Computed values

| crystal | method | remark | nearest-neighbour distance to Mo at the saddle point for the most facile hop [Å] | saddle-point height over the outermost atom of the clean surface, lowest-energy hopping path [Å] | Bader charge at the saddle point of the lowest-barrier hop [e] | abs(ms) of the adatom from Hirshfeld partitioning, saddle point of the lowest-barrier hop [μB] |
|---|---|---|---|---|---|---|
| isolated Ru adatom on Ru-doped Mo(110) (25% substitution in the first layer) | r2SCAN+rVV10 | the added element's arrangement is assumed | 2.26 | 1.76 | -0.47 | 0.49 |